Relaxed structures from a DFT study of these cases:
- Al on In's site with added F near the interface of amorphous HfO2 on amorphous In2O3
- Al on In's site near the interface of amorphous HfO2 on amorphous In2O3

They can include metastable forms and reference structures, such as a clean host or a free molecule. Learned potentials proposed many of the starting structures, and made any amorphous part.

A periodic cell (AlFHf40In51O158, charge +1), relaxed in HSE06:
251
Lattice="11 0 0 0 11 0 0 0 26.2338" pbc="T T T"
O 10.872 9.499 0.035
Hf 7.738 8.101 0.239
Hf 5.833 5.37 0.331
O 9.557 7.128 0.268
O 5.823 9.424 0.297
O 0.064 4.562 0.473
In 1.923 5.623 0.464
O 1.027 0.85 0.605
O 4.073 6.284 0.561
In 9.809 0.257 0.701
O 7.699 0.957 0.807
O 2.745 3.637 1.045
O 2.722 9.692 1.106
In 4.178 8.244 1.183
In 5.732 0.317 1.437
In 0.747 2.892 1.488
O 3.798 1.268 1.643
O 6.684 6.995 1.621
O 8.695 9.355 1.642
In 10.82 8.241 1.887
O 9.862 2.002 1.986
O 1.603 7.104 2.003
O 5.915 4.41 2.059
In 7.879 2.894 2.161
In 2.109 0.138 2.475
In 4.281 3.134 2.676
O 6.083 1.923 2.8
O 1.106 4.623 3.083
O 0.305 10.018 3.096
O 4.347 7.655 3.228
O 1.23 1.849 3.318
In 7.583 9.088 3.311
O 5.781 10.165 3.263
O 8.33 4.569 3.386
In 6.078 6.032 3.521
In 2.467 6.379 3.723
O 10.096 7.345 3.716
In 10.241 5.246 3.774
O 4.099 5.007 3.931
In 10.298 1.498 4.094
O 8.333 1.942 4.249
In 6.557 0.774 4.547
O 7.191 7.522 4.47
O 3.614 2.515 4.628
O 2.738 10.606 4.553
In 4.289 9.113 4.738
In 1.689 3.379 4.754
O 8.104 10.284 4.945
O 10.569 3.435 5.107
In 0.873 9.579 5.067
O 2.29 7.995 5.16
In 8.081 3.737 5.46
O 6.436 5.186 5.539
O 1.673 5.383 5.627
In 8.982 7.518 5.593
O 6.224 2.47 5.672
In 4.711 3.948 5.784
O 10.881 0.514 5.854
O 9.451 5.543 5.92
O 5.152 10.781 6.026
In 3.324 0.936 6.182
O 4.693 8.061 6.543
O 10.423 8.877 6.473
O 1.787 2.363 6.68
In 9.13 10.61 6.695
In 2.771 6.792 6.887
In 0.043 4.705 6.958
In 6.047 6.49 7.215
O 4.236 5.339 7.304
O 7.749 7.839 7.254
O 4.33 2.435 7.449
O 8.147 2.857 7.369
Al 0.61 1.289 7.582
In 6.336 1.769 7.657
O 1.884 10.885 7.653
In 5.722 9.552 7.817
F 10.612 2.789 7.899
O 7.463 10.926 7.984
O 1.614 4.906 8.299
O 1.6 7.627 8.34
O 10.317 0.166 8.412
In 2.939 3.415 8.598
In 0.44 9.291 8.565
O 7.186 5.338 8.726
O 10.15 5.808 8.817
O 4.693 0.028 8.92
O 5.796 7.864 9.032
In 8.383 7.109 9.1
In 8.522 3.467 9.267
O 1.517 1.974 9.429
O 6.518 2.489 9.632
O 9.61 8.826 9.617
In 2.723 0.216 9.66
O 10.024 4.793 9.863
In 1.38 6.182 9.889
In 8.736 10.844 9.938
O 3.967 4.122 10.247
In 5.928 4.57 10.201
O 1.438 9.81 10.414
O 9.346 1.939 10.58
In 5.652 0.855 10.688
O 6.792 10.086 10.712
O 3.018 7.068 11.047
In 0.353 2.802 11.055
O 7.895 7.339 11.14
In 5.842 8.11 11.053
O 3.712 0.938 11.355
O 7.673 4.312 11.383
O 1.515 4.617 11.447
O 0.314 7.089 11.434
O 5.594 6.07 11.679
In 9.651 8.288 11.793
In 3.588 5.321 12.036
In 1.868 8.524 11.974
O 9.062 10.322 12.007
O 6.718 1.231 12.417
In 8.242 2.641 12.424
O 10.193 3.655 12.747
In 7.549 5.928 12.739
O 1.076 1.69 12.767
In 3.147 2.085 12.945
In 0.113 5.503 12.92
O 4.399 3.673 13.139
O 5.787 8.748 13.058
In 7.132 10.338 13.147
O 0.161 9.017 13.298
O 9.391 6.81 13.397
O 3.118 9.023 13.521
In 10.219 10.832 13.65
O 9.246 1.618 14
O 3.891 6.095 14.119
O 7.166 3.503 14.214
O 1.462 4.105 14.231
Hf 0.154 2.662 14.53
O 3.657 0.979 14.6
O 6.556 6.069 14.551
O 8.771 9.433 14.592
O 0.725 6.497 14.703
Hf 4.54 8.079 14.691
Hf 5.356 4.308 14.839
In 2.244 10.42 14.786
O 6.876 0.368 15.124
O 0.516 0.559 15.126
Hf 10.41 7.995 15.133
Hf 2.369 5.541 15.502
Hf 7.932 2.213 15.616
O 9.68 3.617 15.633
O 6.247 8.47 15.728
O 1.163 8.877 15.707
O 3.546 3.895 15.914
O 3.862 9.746 16.044
Hf 4.915 0.625 16.204
O 9.141 6.497 16.22
O 5.875 2.603 16.276
O 3.336 7.226 16.285
Hf 7.113 6.839 16.463
Hf 8.034 10.055 16.476
O 9.146 0.793 16.563
O 0.918 2.479 16.552
O 5.694 5.341 16.715
O 9.941 9.217 16.854
Hf 9.378 4.721 17.266
Hf 0.098 0.848 17.402
O 1.718 5.091 17.365
Hf 2.255 8.562 17.356
O 8.031 3.223 17.469
O 6.245 10.729 17.479
O 3.636 1.169 17.623
Hf 2.558 3.168 17.645
O 7.737 8.369 17.756
O 1.447 10.435 17.889
Hf 6.237 3.977 18.02
O 0.658 7.506 18.103
O 7.635 5.608 18.247
O 4.386 3.452 18.557
O 10.595 4.465 18.772
Hf 9.923 8.625 18.832
O 8.492 10.362 18.81
O 1.484 1.721 18.931
O 10.069 1.581 19.045
Hf 6.569 9.685 19.134
O 3.162 9.089 19.156
Hf 2.908 0.181 19.377
Hf 1.189 5.85 19.351
O 5.818 7.861 19.374
O 2.121 3.927 19.635
O 3.112 6.326 19.552
O 9.016 7.227 19.902
O 4.958 10.719 19.933
Hf 0.223 2.954 20.145
O 6.123 4.46 20.087
Hf 7.131 6.403 20.217
O 10.489 9.922 20.262
Hf 8.949 0.59 20.445
Hf 4.084 3.667 20.533
Hf 4.008 7.716 20.479
O 7.207 1.799 20.622
O 0.456 7.447 20.608
O 3.663 1.706 20.784
O 7.201 10.246 21.064
O 0.264 4.915 21.18
O 1.91 10.774 21.214
O 8.417 5.139 21.288
O 9.591 2.468 21.366
O 5.453 6.67 21.468
Hf 5.629 0.775 21.554
Hf 0.835 9.108 21.725
Hf 9.894 6.536 21.848
Hf 7.432 3.498 21.855
O 1.093 2.486 22
O 3.187 4.704 21.99
O 7.796 7.575 22.028
O 2.771 8.12 22.012
O 5.364 2.851 22.154
O 9.323 0.12 22.401
O 10.015 8.518 22.644
Hf 2.465 1.08 22.831
O 4.251 10.947 22.754
Hf 8.046 9.558 22.911
Hf 1.315 4.445 23.009
O 0.733 6.485 23.132
O 6.428 4.809 23.183
Hf 10.209 1.79 23.325
Hf 6.397 6.84 23.348
O 6.776 0.331 23.549
O 8.194 2.774 23.535
Hf 4.424 4.395 23.636
O 6.139 8.864 23.62
O 2.997 2.818 23.839
O 1.156 9.06 23.824
O 0.812 0.62 23.854
O 9.352 6.25 23.919
O 4.496 6.455 23.902
O 10.769 3.655 24.032
Hf 2.595 7.329 23.966
O 2.495 5.218 24.52
Hf 5.026 10.319 24.551
Hf 10.483 7.883 24.693
O 8.587 8.984 24.803
O 3.144 0.441 24.885
O 3.515 8.899 24.971
O 9.335 1.14 25.078
Hf 7.423 1.812 25.153
O 6.923 6.581 25.338
In 9.486 4.772 25.397
O 5.036 3.83 25.492
O 5.496 1.094 25.633
O 1.288 7.335 25.588
Hf 1.739 10.141 25.556
In 3.572 2.228 25.908
O 7.841 3.702 26.228

A periodic cell (AlFHf40In51O158, charge +1), relaxed in HSE06:
251
Lattice="11 0 0 0 11 0 0 0 26.2338" pbc="T T T"
O 10.864 9.465 0.023
Hf 7.732 8.082 0.236
Hf 5.841 5.338 0.319
O 9.558 7.098 0.265
O 5.823 9.388 0.292
O 0.07 4.527 0.447
In 1.927 5.591 0.451
O 1.022 0.804 0.591
O 4.079 6.248 0.559
In 9.798 0.218 0.677
O 7.692 0.914 0.784
O 2.747 3.598 1.029
O 2.731 9.643 1.1
In 4.194 8.201 1.203
In 5.727 0.275 1.426
In 0.741 2.848 1.461
O 3.79 1.223 1.63
O 6.678 6.966 1.615
O 8.688 9.311 1.652
In 10.815 8.179 1.872
O 9.849 1.965 1.958
O 5.928 4.369 2.042
O 1.611 7.055 2.003
In 7.87 2.871 2.149
In 2.11 0.083 2.468
In 4.283 3.094 2.651
O 6.074 1.886 2.775
O 1.093 4.554 3.041
O 0.302 9.95 3.067
O 4.357 7.611 3.246
O 1.204 1.777 3.288
In 7.57 9.047 3.322
O 5.768 10.124 3.259
O 8.328 4.548 3.383
In 6.107 5.98 3.507
In 2.473 6.32 3.718
O 10.15 7.284 3.74
In 10.253 5.181 3.786
O 4.106 4.954 3.904
In 10.263 1.423 4.05
O 8.308 1.917 4.212
In 6.533 0.749 4.532
O 7.234 7.458 4.465
O 3.614 2.46 4.6
O 2.713 10.541 4.557
In 1.686 3.309 4.69
In 4.276 9.069 4.759
O 8.086 10.279 4.922
In 0.854 9.466 5.024
O 10.557 3.345 5.076
O 2.299 7.915 5.177
In 8.07 3.688 5.455
O 6.435 5.146 5.521
O 1.656 5.295 5.58
In 9.016 7.411 5.607
O 6.195 2.436 5.663
O 10.835 0.399 5.786
In 4.692 3.917 5.764
O 9.478 5.447 5.957
O 5.136 10.769 6.026
In 3.313 0.912 6.171
O 10.433 8.795 6.465
O 1.73 2.313 6.612
O 4.713 8.059 6.575
In 9.072 10.465 6.699
In 2.699 6.69 6.907
In 0.061 4.492 6.951
In 6.057 6.481 7.162
O 7.759 7.855 7.221
O 4.252 5.325 7.277
Al 0.539 1.149 7.365
O 4.281 2.441 7.442
O 8.113 2.798 7.354
O 1.876 10.893 7.648
In 6.293 1.741 7.654
In 5.695 9.54 7.831
F 10.601 2.568 7.855
O 7.439 10.897 8.007
O 1.664 5.012 8.233
O 10.297 0.084 8.349
O 1.683 7.694 8.381
In 2.95 3.477 8.624
In 0.427 9.271 8.588
O 7.165 5.358 8.698
O 4.686 0.048 8.91
O 10.138 4.717 8.954
O 5.911 7.872 9.081
In 8.483 3.479 9.231
In 8.243 7.203 9.155
O 10.123 6.111 9.284
O 1.633 2.087 9.563
O 6.481 2.514 9.624
In 2.705 0.268 9.651
O 9.586 8.851 9.654
In 1.348 6.255 9.896
In 8.734 10.859 9.937
In 5.943 4.603 10.199
O 3.98 4.178 10.264
O 1.42 9.863 10.422
O 9.358 1.974 10.543
In 5.649 0.869 10.687
O 6.771 10.102 10.764
In 0.381 2.796 11.091
O 3.084 7.137 11.062
In 5.778 8.115 11.112
O 7.859 7.419 11.232
O 7.794 4.377 11.282
O 3.727 0.875 11.389
O 1.468 4.682 11.401
O 0.39 7.168 11.527
O 5.621 6.048 11.717
In 9.67 8.313 11.811
In 3.583 5.361 12.038
In 1.903 8.596 11.983
O 9.07 10.362 12.009
O 6.735 1.285 12.401
In 8.261 2.685 12.389
O 10.208 3.691 12.719
O 1.1 1.717 12.806
In 7.58 5.944 12.753
In 3.178 2.078 12.935
In 0.142 5.541 12.957
O 4.377 3.701 13.138
O 5.756 8.787 13.095
In 7.124 10.368 13.114
O 0.16 9.069 13.338
O 9.42 6.82 13.412
O 3.11 9.063 13.554
In 10.193 10.86 13.678
O 9.257 1.669 13.984
O 3.907 6.123 14.136
O 7.168 3.553 14.164
O 1.452 4.157 14.225
Hf 0.163 2.692 14.54
O 3.651 1.004 14.615
O 6.585 6.096 14.563
O 8.748 9.453 14.591
O 0.733 6.534 14.747
Hf 4.532 8.126 14.725
Hf 5.352 4.351 14.828
In 2.231 10.454 14.816
O 6.871 0.404 15.109
O 0.501 0.586 15.147
Hf 10.42 8.032 15.142
Hf 2.377 5.572 15.52
Hf 7.929 2.255 15.586
O 9.678 3.664 15.612
O 1.17 8.902 15.731
O 6.243 8.498 15.757
O 3.542 3.918 15.912
O 3.868 9.777 16.057
Hf 4.916 0.654 16.203
O 5.877 2.645 16.245
O 9.151 6.535 16.237
O 3.335 7.252 16.309
O 9.131 0.837 16.544
Hf 7.117 6.864 16.466
Hf 8.025 10.094 16.467
O 0.908 2.508 16.554
O 5.686 5.372 16.711
O 9.949 9.287 16.847
Hf 9.383 4.748 17.261
Hf 0.09 0.858 17.396
O 8.029 3.254 17.444
O 1.716 5.112 17.372
Hf 2.24 8.571 17.384
O 6.244 10.755 17.474
O 3.638 1.198 17.622
Hf 2.555 3.186 17.645
O 7.764 8.396 17.76
O 1.457 10.458 17.888
Hf 6.235 4.002 18.007
O 0.634 7.526 18.117
O 7.633 5.628 18.241
O 4.386 3.474 18.55
O 10.591 4.474 18.771
Hf 9.886 8.643 18.809
O 8.479 10.395 18.801
O 1.48 1.736 18.922
O 10.065 1.587 19.041
Hf 6.562 9.701 19.129
O 3.163 9.106 19.167
Hf 2.907 0.198 19.373
Hf 1.182 5.859 19.36
O 5.824 7.871 19.367
O 3.104 6.348 19.54
O 2.121 3.938 19.635
O 9.023 7.227 19.899
O 4.958 10.736 19.924
Hf 0.22 2.959 20.141
O 6.128 4.464 20.08
Hf 7.133 6.409 20.216
O 10.475 9.913 20.252
Hf 8.945 0.595 20.441
Hf 4.086 3.669 20.528
Hf 4.01 7.724 20.479
O 7.205 1.798 20.619
O 0.47 7.434 20.634
O 3.657 1.712 20.78
O 7.197 10.241 21.06
O 0.262 4.909 21.18
O 1.904 10.774 21.202
O 8.418 5.137 21.28
O 9.587 2.469 21.362
O 5.453 6.672 21.462
Hf 5.629 0.775 21.553
Hf 0.829 9.108 21.72
Hf 7.435 3.497 21.848
Hf 9.894 6.53 21.846
O 1.091 2.482 21.991
O 3.188 4.702 21.986
O 7.796 7.57 22.023
O 2.772 8.117 22.012
O 5.364 2.849 22.148
O 9.318 0.113 22.394
O 10.013 8.512 22.644
O 4.248 10.938 22.743
Hf 2.456 1.068 22.823
Hf 8.046 9.549 22.906
Hf 1.313 4.431 23.007
O 0.724 6.467 23.147
O 6.428 4.803 23.174
Hf 10.204 1.781 23.318
Hf 6.398 6.83 23.344
O 6.772 0.323 23.541
O 8.186 2.764 23.53
Hf 4.424 4.381 23.63
O 6.138 8.853 23.61
O 0.801 0.605 23.832
O 2.996 2.804 23.83
O 1.154 9.042 23.819
O 9.341 6.237 23.912
O 4.498 6.441 23.899
O 10.764 3.643 24.022
Hf 2.595 7.314 23.959
O 2.498 5.201 24.516
Hf 5.015 10.297 24.538
Hf 10.485 7.863 24.687
O 8.581 8.965 24.801
O 3.13 0.416 24.873
O 3.517 8.88 24.955
O 9.33 1.125 25.065
Hf 7.414 1.79 25.142
O 6.923 6.561 25.333
In 9.481 4.757 25.389
O 5.042 3.801 25.478
O 5.486 1.066 25.624
O 1.295 7.325 25.59
Hf 1.741 10.104 25.558
In 3.572 2.197 25.894
O 7.837 3.683 26.221

A periodic cell (AlFHf40In51O158, charge -1), relaxed in HSE06:
251
Lattice="11 0 0 0 11 0 0 0 26.2338" pbc="T T T"
O 10.867 9.501 0.034
Hf 7.727 8.109 0.237
Hf 5.805 5.382 0.308
O 9.539 7.144 0.275
O 5.806 9.448 0.306
O 0.029 4.562 0.466
In 1.899 5.623 0.472
O 4.045 6.301 0.546
O 1.018 0.848 0.602
In 9.796 0.255 0.711
O 7.669 0.986 0.828
O 2.72 3.642 1.023
O 2.72 9.692 1.113
In 4.188 8.249 1.206
In 5.707 0.338 1.464
In 0.726 2.891 1.489
O 3.776 1.285 1.644
O 6.627 7.016 1.596
O 8.668 9.396 1.621
In 10.818 8.265 1.883
O 9.846 1.988 1.991
O 5.868 4.42 2.027
O 1.585 7.102 2.01
In 7.85 2.883 2.151
In 2.105 0.139 2.488
In 4.253 3.153 2.671
O 6.051 1.943 2.84
O 1.064 4.595 3.023
O 0.301 10.027 3.094
O 1.217 1.845 3.313
O 8.28 4.583 3.295
O 4.317 7.67 3.252
In 7.578 9.131 3.31
O 5.768 10.187 3.269
In 6.049 6.038 3.499
In 10.193 5.264 3.641
O 10.031 7.37 3.641
In 2.444 6.399 3.736
O 4.062 5.005 3.904
In 10.269 1.493 4.095
O 8.307 1.987 4.255
O 7.154 7.545 4.424
In 6.532 0.796 4.592
O 3.629 2.514 4.628
O 2.735 10.62 4.552
In 1.68 3.377 4.732
In 4.261 9.111 4.788
O 8.111 10.339 4.926
O 10.552 3.428 5.055
In 0.868 9.624 5.09
O 2.26 8.012 5.193
In 8.052 3.78 5.449
O 6.392 5.208 5.506
O 1.603 5.414 5.524
In 8.945 7.531 5.568
O 9.378 5.545 5.679
O 10.849 0.503 5.833
O 6.272 2.478 5.767
In 4.702 3.934 5.79
O 5.136 10.771 6.019
In 3.342 0.942 6.224
O 10.393 8.869 6.439
O 1.789 2.34 6.629
O 4.622 8.105 6.626
In 9.102 10.581 6.72
In 10.919 4.723 6.8
In 2.654 6.761 6.925
O 7.655 7.982 7.141
O 4.175 5.37 7.216
In 5.972 6.532 7.199
O 4.336 2.459 7.483
O 8.15 3.163 7.503
Al 0.611 1.296 7.579
O 1.87 10.862 7.617
In 6.447 1.939 7.787
F 10.601 2.792 7.808
In 5.703 9.606 7.857
O 7.445 -0.001 8.006
O 1.551 4.923 8.105
O 10.309 0.169 8.386
O 9.811 5.919 8.396
O 1.482 7.599 8.385
In 2.897 3.466 8.6
In 0.431 9.336 8.552
O 7.085 5.444 8.71
In 8.193 7.287 9.049
O 4.615 10.975 9.006
O 5.948 7.926 9.074
In 8.877 4.024 9.236
O 1.494 1.952 9.338
In 0.595 6.03 9.537
O 9.591 8.863 9.622
In 2.686 0.244 9.697
O 6.404 2.437 9.761
In 8.644 10.859 10.008
O 3.995 4.357 10.07
In 6.008 4.468 10.192
O 10.611 4.344 10.339
O 1.404 9.82 10.412
O 9.327 1.757 10.645
In 5.506 0.872 10.801
O 6.687 10.101 10.797
In 0.309 2.556 11.083
In 5.673 8.019 11.136
O 7.9 4.306 11.223
O 7.922 7.348 11.158
O 3.577 7.386 11.269
O 3.553 1.144 11.394
O 0.525 6.98 11.35
O 5.754 5.913 11.725
In 9.739 8.218 11.714
O 1.897 4.242 11.822
In 3.683 5.378 11.939
In 1.983 8.498 11.892
O 8.982 10.186 12.107
In 8.284 2.581 12.351
O 6.677 1.262 12.46
In 0.263 5.283 12.727
In 7.682 5.855 12.686
O 0.912 1.445 12.82
O 10.216 3.546 12.927
In 2.929 2.376 13.013
O 4.503 3.7 13.116
In 7.074 10.346 13.101
O 5.797 8.718 13.153
O 0.198 8.936 13.165
O 9.558 6.694 13.282
O 3.071 9.061 13.56
In 10.278 10.775 13.607
O 9.19 1.508 14.01
O 7.224 3.527 14.108
O 4.03 6.075 14.176
O 1.592 3.806 14.38
O 0.906 6.349 14.454
O 3.604 1.063 14.592
Hf 0.094 2.555 14.621
O 6.808 6.04 14.551
Hf 4.498 8.097 14.713
Hf 5.432 4.351 14.762
O 8.982 9.274 14.84
In 2.219 10.471 14.778
Hf 10.5 7.766 14.918
O 6.903 0.309 15.117
O 0.458 0.479 15.207
Hf 2.448 5.463 15.479
Hf 7.91 2.234 15.555
O 9.659 3.604 15.649
O 1.059 8.792 15.677
O 6.134 8.387 15.844
O 3.633 3.886 15.956
O 3.817 9.769 16.036
Hf 4.907 0.646 16.143
O 5.891 2.616 16.199
O 9.31 6.495 16.205
O 3.274 7.214 16.277
Hf 7.196 6.865 16.407
Hf 8.165 10.146 16.543
O 9.1 0.944 16.607
O 0.868 2.412 16.643
O 5.73 5.409 16.667
O 10.154 9.786 17.25
Hf 9.391 4.706 17.267
O 1.702 5.072 17.331
Hf 2.221 8.567 17.314
O 7.987 3.264 17.449
O 6.232 10.703 17.443
Hf 0.044 0.713 17.472
O 3.685 1.202 17.619
Hf 2.543 3.113 17.612
O 7.974 8.402 17.7
O 1.633 10.47 17.819
Hf 6.21 4.031 17.966
O 0.641 7.509 18.12
O 7.662 5.65 18.219
O 4.383 3.469 18.548
O 10.588 4.452 18.792
Hf 9.966 8.644 18.883
O 8.37 10.441 18.918
O 1.483 1.653 19.002
O 10.052 1.565 19.103
O 3.175 9.037 19.148
Hf 6.524 9.714 19.121
Hf 2.924 0.166 19.347
Hf 1.188 5.828 19.327
O 5.855 7.848 19.331
O 2.103 3.896 19.605
O 3.123 6.256 19.58
O 9.014 7.22 19.945
O 4.948 10.745 19.922
Hf 0.225 2.931 20.143
O 6.133 4.477 20.058
Hf 7.144 6.405 20.192
O 10.492 9.943 20.305
Hf 8.906 0.62 20.488
Hf 4.076 3.683 20.506
Hf 4.008 7.686 20.457
O 0.457 7.459 20.601
O 7.188 1.819 20.66
O 3.672 1.72 20.792
O 7.118 10.255 21.127
O 0.273 4.923 21.178
O 1.942 10.749 21.223
O 8.411 5.151 21.312
O 9.577 2.497 21.4
O 5.468 6.677 21.456
Hf 5.6 0.793 21.554
Hf 0.85 9.103 21.736
Hf 9.892 6.548 21.842
Hf 7.427 3.516 21.87
O 1.083 2.482 22.007
O 3.171 4.702 21.982
O 2.787 8.099 22.006
O 7.792 7.599 22.051
O 5.354 2.885 22.16
O 9.292 0.133 22.437
O 10.018 8.527 22.655
Hf 2.454 1.076 22.824
O 4.253 10.956 22.77
Hf 8.023 9.565 22.922
Hf 1.308 4.451 23
O 0.734 6.498 23.128
O 6.427 4.819 23.201
Hf 10.2 1.798 23.338
Hf 6.391 6.849 23.339
O 6.77 0.34 23.61
O 8.181 2.787 23.555
Hf 4.416 4.392 23.618
O 6.127 8.865 23.656
O 0.8 0.617 23.847
O 2.991 2.815 23.834
O 1.165 9.059 23.829
O 9.354 6.255 23.924
O 4.489 6.454 23.892
O 10.764 3.661 24.033
Hf 2.593 7.326 23.971
O 2.484 5.219 24.515
Hf 5.019 10.328 24.575
Hf 10.474 7.886 24.694
O 8.583 8.995 24.813
O 3.13 0.442 24.888
O 3.508 8.9 24.977
O 9.326 1.155 25.101
Hf 7.403 1.81 25.159
O 6.922 6.588 25.33
In 9.457 4.764 25.384
O 5.012 3.838 25.479
O 1.273 7.331 25.592
Hf 1.738 10.139 25.565
O 5.47 1.113 25.656
In 3.553 2.236 25.902
O 7.812 3.714 26.219

A periodic cell (AlFHf40In51O158, charge -1), relaxed in HSE06:
251
Lattice="11 0 0 0 11 0 0 0 26.2338" pbc="T T T"
O 10.873 9.488 0.035
Hf 7.735 8.103 0.241
Hf 5.765 5.41 0.322
O 9.541 7.118 0.262
O 5.819 9.439 0.274
O 0.053 4.558 0.457
In 1.899 5.638 0.503
O 1.035 0.839 0.598
O 4.023 6.332 0.554
In 9.82 0.253 0.698
O 7.698 0.95 0.803
O 2.736 3.646 1.033
O 2.741 9.686 1.107
In 4.226 8.265 1.254
In 5.73 0.33 1.438
In 0.744 2.9 1.507
O 3.791 1.274 1.631
O 6.609 7.038 1.604
O 8.694 9.357 1.632
In 10.815 8.259 1.913
O 9.864 1.99 1.97
O 5.86 4.44 2.029
O 1.581 7.106 2.043
In 7.872 2.879 2.14
In 2.116 0.135 2.486
In 4.255 3.15 2.676
O 6.063 1.945 2.793
O 1.068 4.603 3.047
O 0.316 10.021 3.101
O 5.811 10.165 3.226
O 1.231 1.847 3.317
O 8.277 4.579 3.298
O 4.323 7.665 3.277
In 7.617 9.097 3.333
In 6.073 6.025 3.528
In 10.193 5.252 3.707
O 10.042 7.362 3.689
In 2.434 6.397 3.781
O 4.071 5.016 3.925
In 10.285 1.5 4.091
O 8.313 1.957 4.211
In 6.545 0.77 4.543
O 7.185 7.521 4.454
O 2.757 10.602 4.535
O 3.607 2.522 4.614
In 1.652 3.391 4.777
In 4.27 9.085 4.816
O 8.126 10.324 4.938
O 10.532 3.432 5.061
In 0.888 9.616 5.101
O 2.274 8.005 5.244
In 8.053 3.735 5.439
O 6.399 5.184 5.534
O 1.583 5.421 5.574
In 8.965 7.513 5.644
O 6.238 2.457 5.689
O 9.334 5.511 5.728
O 10.884 0.504 5.822
In 4.697 3.932 5.782
O 5.166 10.754 5.996
In 3.357 0.929 6.189
O 10.419 8.878 6.461
O 1.822 2.336 6.639
O 4.667 8.055 6.617
In 9.143 10.603 6.714
In 10.879 4.802 6.934
In 2.658 6.744 7.001
In 6.002 6.476 7.247
O 7.65 7.961 7.2
O 4.188 5.32 7.282
O 8.146 2.963 7.414
O 4.346 2.443 7.461
Al 0.642 1.287 7.57
O 1.909 10.862 7.596
In 6.38 1.821 7.699
F 10.621 2.764 7.763
In 5.785 9.516 7.832
O 7.478 10.954 8.002
O 1.585 4.947 8.16
O 10.064 6.272 8.309
O 10.356 0.157 8.386
O 1.652 7.629 8.544
In 2.925 3.479 8.569
In 0.421 9.253 8.587
O 7.185 5.342 8.715
O 4.709 10.997 8.895
In 8.318 7.183 9.066
O 5.907 7.829 9.07
In 8.695 3.552 9.301
O 1.551 1.974 9.366
In 2.738 0.221 9.608
O 6.538 2.458 9.674
In 0.676 5.986 9.705
O 9.582 8.89 9.654
In 8.71 10.845 9.969
O 10.424 4.301 10.061
O 4 4.159 10.192
In 5.993 4.495 10.199
O 1.405 9.895 10.419
O 9.288 1.81 10.608
In 5.64 0.829 10.681
O 6.725 10.039 10.776
In 0.351 2.775 11.048
In 5.649 8.011 11.109
O 7.914 7.34 11.16
O 3.699 0.945 11.333
O 7.807 4.287 11.321
O 3.546 7.424 11.266
O 0.411 7.142 11.413
O 1.637 4.76 11.525
O 5.698 5.924 11.728
In 9.677 8.281 11.795
In 3.613 5.412 11.929
In 1.956 8.555 11.876
O 9.012 10.285 12.065
O 6.672 1.232 12.435
In 8.255 2.591 12.396
In 7.644 5.899 12.703
O 1.103 1.727 12.757
In 3.169 2.119 12.917
O 10.207 3.654 12.864
In 0.196 5.489 12.934
O 4.383 3.719 13.123
O 5.784 8.7 13.133
In 7.078 10.307 13.082
O 0.17 9.019 13.306
O 9.48 6.783 13.394
O 3.079 9.064 13.551
In 10.167 10.79 13.696
O 9.229 1.593 14.008
O 7.151 3.458 14.18
O 3.977 6.104 14.178
O 1.476 4.096 14.303
Hf 0.145 2.668 14.519
O 3.655 1.007 14.597
O 6.716 6.007 14.562
O 8.764 9.36 14.643
O 0.79 6.514 14.713
Hf 4.501 8.112 14.695
Hf 5.373 4.336 14.787
In 2.222 10.456 14.775
O 6.868 0.347 15.126
O 0.493 0.565 15.128
Hf 10.445 7.981 15.129
Hf 2.413 5.538 15.515
Hf 7.919 2.211 15.603
O 9.669 3.598 15.66
O 1.16 8.9 15.725
O 6.193 8.431 15.787
O 3.573 3.886 15.932
O 3.834 9.777 16.065
Hf 4.912 0.633 16.189
O 5.877 2.602 16.276
O 9.197 6.505 16.256
O 3.32 7.239 16.322
Hf 7.129 6.827 16.432
Hf 8.036 10.056 16.474
O 9.128 0.796 16.569
O 0.91 2.462 16.581
O 5.689 5.358 16.693
O 9.978 9.291 16.882
Hf 9.38 4.714 17.271
Hf 0.081 0.826 17.397
O 1.731 5.089 17.375
Hf 2.251 8.579 17.359
O 8.015 3.225 17.474
O 6.232 10.718 17.478
O 3.643 1.175 17.632
Hf 2.557 3.159 17.635
O 7.78 8.369 17.762
O 1.462 10.45 17.907
Hf 6.22 3.985 17.99
O 0.654 7.512 18.122
O 7.627 5.61 18.238
O 4.383 3.45 18.564
O 10.598 4.46 18.782
Hf 9.901 8.625 18.811
O 8.475 10.375 18.823
O 10.068 1.573 19.048
O 1.486 1.713 18.954
Hf 6.564 9.685 19.128
O 3.161 9.083 19.176
Hf 2.908 0.185 19.373
Hf 1.193 5.846 19.351
O 5.824 7.857 19.379
O 2.12 3.922 19.64
O 3.121 6.309 19.574
O 9.032 7.201 19.903
O 4.959 10.723 19.935
Hf 0.229 2.947 20.142
O 6.126 4.456 20.081
Hf 7.136 6.394 20.202
O 10.48 9.904 20.26
Hf 8.948 0.587 20.445
Hf 4.081 3.668 20.53
Hf 4.01 7.709 20.487
O 7.207 1.792 20.628
O 0.477 7.429 20.635
O 3.661 1.706 20.792
O 7.193 10.241 21.069
O 0.265 4.908 21.189
O 1.908 10.767 21.221
O 8.414 5.135 21.293
O 9.593 2.463 21.364
O 5.46 6.659 21.472
Hf 5.628 0.77 21.555
Hf 0.834 9.1 21.727
Hf 7.428 3.494 21.85
Hf 9.898 6.53 21.845
O 1.091 2.481 22.005
O 3.183 4.702 21.993
O 7.798 7.578 22.021
O 2.777 8.107 22.026
O 5.364 2.85 22.155
O 9.324 0.112 22.401
O 10.015 8.512 22.647
Hf 2.463 1.072 22.831
O 4.25 10.943 22.753
Hf 8.042 9.553 22.907
Hf 1.313 4.441 23.017
O 6.431 4.799 23.188
O 0.72 6.476 23.157
Hf 10.21 1.785 23.32
Hf 6.412 6.83 23.345
O 6.775 0.319 23.546
O 8.192 2.757 23.523
Hf 4.422 4.391 23.633
O 6.136 8.853 23.616
O 0.81 0.613 23.848
O 2.993 2.815 23.838
O 1.151 9.049 23.828
O 9.332 6.246 23.913
O 4.509 6.447 23.916
O 10.76 3.649 24.029
Hf 2.599 7.321 23.981
O 2.496 5.216 24.521
Hf 5.025 10.312 24.555
Hf 10.48 7.874 24.696
O 8.581 8.979 24.801
O 3.142 0.437 24.884
O 3.512 8.905 24.95
O 9.337 1.123 25.07
Hf 7.427 1.804 25.151
O 6.923 6.574 25.341
In 9.471 4.769 25.392
O 5.015 3.842 25.492
O 5.494 1.103 25.622
O 1.285 7.336 25.601
Hf 1.748 10.127 25.566
In 3.562 2.227 25.908
O 7.852 3.667 26.205
